{"compound": "sodium magnesium nickel hydride Na2Mg2NiH6", "space_group": "Pnma, no. 62", "system": "(101) facet, Na termination above NaH2, from the bulk band edges", "method": "HSE06", "ionization potential (IP) [eV]": 3.36}
{"compound": "wurtzite gallium nitride", "system": "defect pair of Ga-site In and N-site F", "method": "HSE06", "remark": "shallow levels aren't counted", "most positive stable net charge [e]": 2, "lowest stable charge state [e]": 0}